Calculated properties

| compound | case | functional | remark | activation energy E$_{a}$ referenced to the adsorbed state [eV] | E$_{TS}$ relative to the separated reactants [eV] |
|---|---|---|---|---|---|
| bare Pnma-NiSi(010) (b < a, c) | reaction Mo(CO)6 → Mo(CO)5* + CO*, 1.13 nm² cell | rev-vdW-DF2//r2SCAN+rVV10 | r2SCAN+rVV10 missed its lab check on barriers; a lower path may exist; the slab has a lower form | 0.98 | -0.10 |